compound, case, theory, remark, number of contacts per unit area between film Hf and electrode Mo atoms [per nm²], shortest Hf(film)–Mo(electrode) distance [Å], average length of interfacial contacts between Hf atoms of the film and Mo atoms of the electrode [Å], number of contacts per unit area between film Zr and electrode Mo atoms [per nm²], shortest Zr(film)–Mo(electrode) distance [Å], average length of interfacial contacts between Zr atoms of the film and Mo atoms of the electrode [Å]
(001)-oriented polar orthorhombic Hf0.5Zr0.5O2 (space group Pca2_1) between short-circuited (110)-oriented molybdenum electrodes, "8 cation planes thick, ordered alloy, bcc Mo strained to fit the film, abrupt single-domain model, polarization counted from cubic fluorite, with 1/2 N added for each outermost cation at its top interface, polarized toward the top interface, at the interface that the polarization points toward", r2SCAN+rVV10, not checked against measurements, 13.9, 2.82, 3.34, 15.1, 2.90, 3.39